{"compound": "orthorhombic PbAg2S3", "space_group": "Cmc21, No. 36", "method": "DFT-LDA", "atomic volume [Å³/atom]": 24.0}
{"compound": "cassiterite (SnO2)", "method": "rigid-ion Morse (force field)", "minimum optical phonon frequency ω_min at the Γ point (imaginary modes negative) [1/cm]": 171.4}